Calculated properties

Formula  System  Functional  Remark  Result
amorphous SiO2 with 4.1 OH per nm²  reaction Ru(chd)(CO)3 → Ru(chd)(CO)2* + CO (Ru(chd)(CO)3 = tricarbonyl(1,3-cyclohexadiene)ruthenium) at a full inhibitor layer of acetic acid (bound by AcOH + OH* → C2H3O2* + H2O; 3.4 per nm²), less one molecule per cell,, 1.45 nm² cell, gas at 10 Pa  transition-state theory on rev-vdW-DF2//r²SCAN+rVV10  not checked against measurements; one patch of a glass that a learned potential made; the slab has a lower form; with estimated vibrations  Arrhenius activation energy at 250 °C, relative to the adsorbed state 1.59 eV; log10(k/s⁻¹) from the adsorbed state at 250 °C -1.1; lg(k_rev/s⁻¹), T = 250 °C 11.5; Ea,des of the gaseous product at 250 °C (Arrhenius) 0.11 eV; common logarithm of k_des in s⁻¹ for the volatile product at 250 °C 12.4; log10 of the reactive uptake coefficient at 250 °C -14.8
amorphous Ta2O5 with 4.7 OH per nm²  reaction O-[C4H12NSi]* + Ru(EtCp)2 → O-Ru(EtCp)* + [C4H12NSi]EtCp (Ru(EtCp)2 = bis(ethylcyclopentadienyl)ruthenium) at a full inhibitor layer of bis(dimethylamino)dimethylsilane (bound by SiMe2(NMe2)2 + H* → SiC4H12N* + C2H7N; 3.1 per nm²), 1.27 nm² cell, gas at 10 Pa  transition-state theory on optB88-vdW//r²SCAN+rVV10  not checked against measurements; from a constrained structure, not a true saddle; one patch of a glass that a learned potential made; the slab has a lower form; with estimated vibrations  Arrhenius activation energy at 250 °C, relative to the adsorbed state 5.77 eV; log10(k/s⁻¹) from the adsorbed state at 250 °C -43.5; log10 of the reactive uptake coefficient at 250 °C -55.0